Computed values

formula	symmetry	functional	result
AlAgCs2Sb2	Ibam	r2SCAN+rVV10	minimum aluminum–antimony bond distance d_min 2.74 Å; minimum silver–antimony bond distance d_min 2.96 Å; minimum cesium–antimony bond distance d_min 3.72 Å
In3ZnMg4	P4/mmm	r²SCAN	minimum magnesium–zinc bond distance d_min 2.85 Å; minimum magnesium–indium bond distance d_min 3.16 Å
Tc2Th	P63/mmc	r²SCAN	distance between nearest technetium atoms 2.57 Å; minimum thorium–technetium bond distance d_min 3.09 Å
Al3ZnRu2	P4/mmm	r²SCAN	minimum ruthenium–aluminum bond distance d_min 2.52 Å; minimum zinc–aluminum bond distance d_min 2.67 Å
Zn3AgSr4	Pmm2	r²SCAN	distance between nearest zinc atoms 2.63 Å; minimum silver–zinc bond distance d_min 2.69 Å; minimum strontium–zinc bond distance d_min 3.28 Å; minimum strontium–silver bond distance d_min 3.35 Å
InIrRhHf	I-4m2	r²SCAN	minimum hafnium–iridium bond distance d_min 2.81 Å; minimum hafnium–rhodium bond distance d_min 2.81 Å; minimum rhodium–indium bond distance d_min 2.81 Å
PuScF6	Fm-3m	r²SCAN	minimum scandium–fluorine bond distance d_min 2.02 Å; minimum plutonium–fluorine bond distance d_min 2.29 Å
Y3Ni3Cu	Cmcm	r²SCAN	distance between nearest nickel atoms 2.46 Å; minimum nickel–copper bond distance d_min 2.47 Å; minimum yttrium–nickel bond distance d_min 2.77 Å
OsPb2F8	P-1	r2SCAN+rVV10	minimum osmium–fluorine bond distance d_min 1.89 Å; minimum lead–fluorine bond distance d_min 2.30 Å
Pt4MnW	P4/mmm	r²SCAN	minimum manganese–platinum bond distance d_min 2.69 Å; minimum tungsten–platinum bond distance d_min 2.74 Å
MoCu6O8	Pm-3	r2SCAN+U	minimum copper–oxygen bond distance d_min 1.93 Å; minimum molybdenum–oxygen bond distance d_min 2.18 Å
TiCrRuAl	F-43m	r²SCAN	minimum chromium–aluminum bond distance d_min 2.64 Å; minimum titanium–chromium bond distance d_min 2.64 Å; minimum titanium–ruthenium bond distance d_min 2.64 Å
PaAgK2Se4	P2/m	r2SCAN+rVV10	minimum protactinium–selenium bond distance d_min 2.71 Å; minimum silver–selenium bond distance d_min 2.88 Å; minimum potassium–selenium bond distance d_min 3.18 Å
YPt8	I4/mmm	r²SCAN	distance between nearest platinum atoms 2.79 Å; minimum yttrium–platinum bond distance d_min 2.85 Å
AgLaSi	Immm	r²SCAN	distance between nearest silicon atoms 2.39 Å; minimum silver–silicon bond distance d_min 2.56 Å; minimum lanthanum–silver bond distance d_min 3.27 Å
TmCe2K3S6	C2/m	r2SCAN+rVV10	minimum thulium–sulfur bond distance d_min 2.74 Å; minimum cerium–sulfur bond distance d_min 2.86 Å; minimum potassium–sulfur bond distance d_min 3.16 Å